Calculated properties

HISS gives interstitial H near the interface of amorphous Al2O3 on bixbyite In2O3(001) (0.4 Å into the amorphous Al2O3 from interface 2, bonded to 1 O at charge +1, bonded to 1 In at charge -1) (remark: one site in one model; one charge is only metastable; the same calculation in HSE06 missed its lab check) a position of the +1/-1 defect level above the bixbyite In$_2$O$_3$ valence band maximum of 4.80 eV.